Simulation summary

Calculations on Ti(CH3CH(CH3)O)2(NH) adsorbed on N/Ti-terminated TiN(100) with rev-vdW-DF2 yield a shortest bond from adsorbate Ti to surface N of 1.95 Å, a shortest bond from adsorbate Ti to surface Ti of 2.75 Å, a shortest bond from adsorbate O to surface Ti of 2.14 Å, a shortest bond from adsorbate N to surface Ti of 2.16 Å, a C-C bond length within the adsorbate of 1.52 Å and a longest Ti-O bond length within the adsorbate of 1.95 Å.